Compound, Symmetry, Case, Functional, Remark, Calculated band gap [eV], experiment
strontium orthogermanate (Sr₂GeO₄), P2₁/c, -, HSE06, -, 5.5, -
Al₃PtCo₂, -, "slab cut parallel to the (110) plane, about 8 Å thick (on the ordered crystal's own axes), with Ru for the outermost Al", HISS, -, 0.0, -
Al₂ZnPt₃Zr₃, -, "slab cut parallel to the (010) plane, about 12 Å thick ({10-10} on the underlying hexagonal axes)", HSE06, -, 0.0, -
LiKO(001) surface, Cmce, 12.8 Å film, r2SCAN, -, 2.5, -
Bi₃TeSe₃, P2₁/m, -, HSE06, -, 0.0, -
ordered Ba₀.₅Sr₀.₅PdP(11-20) surface, P-3m1, 4.1 Å film, HSE06, -, 0.0, -
GaRhZr₄(100) surface, I422, 6.6 Å film, HSE12, -, 0.0, -
Cu₃CoSc₄(110) surface, P4/mmm, 6.7 Å film, HSE06, -, 0.0, -
ScHg₂RbTe₄, I222, -, HSE06, -, 2.1, -
MnS₆F₂, C2/m, "free-standing 2D crystal, 2 layers", r2SCAN+rVV10, not the ground state, 1.4, -
La₆SbAs₂Br₆, P-31m, -, optB88-vdW, -, 0.0, -
ZnCoY₂(110) surface, P4/mmm, 9.6 Å film, LDA, -, 0.0, -
NbZrO₄, I4₁md, -, r2SCAN, -, 0.0, -
Ta₃C₂, R-3c, -, HSE03, -, 0.0, -
ordered Hf₀.₅Ti₀.₅SiO₄(010) surface, Immm, 9.4 Å film, HISS, -, 3.3, -
CdPb₂Se₂Te, P-3m1, -, HSE06, -, 0.9, -
GaCuV₂, P2₁/m, -, vdW-DF3-opt1, -, 0.0, -
Ag5Al, P-62m, "(10-10) surface, 4.3 Å film", HSEsol, -, 0.0, -
Ir₈Fe₃, -, "slab cut parallel to the (100) plane, about 8 Å thick ({510} on the underlying cubic axes), with Rh for the outermost Ir", HSEsol, -, 0.0, -
lutetium oxybromide (LuOBr), R-3m, "free-standing 2D crystal, 2 layers", HSE06+D3, -, 5.2, -
InAg₈Au₂(001) surface, C2/m, 6.2 Å film, HSE06, -, 0.0, -
indium phosphate (InPO₄), I-4, "(100) facet, 5.2 Å film", HSE12s, -, 5.1, "bulk InPO4 (orthorhombic, Cmcm): band gap 4.5 eV"
NbPd2, I4/mmm, -, HSE06, -, 0.0, -
Zn₂Zr₃Sc₂(11-20) surface, R3m, 4.8 Å film, HSE03, -, 0.0, -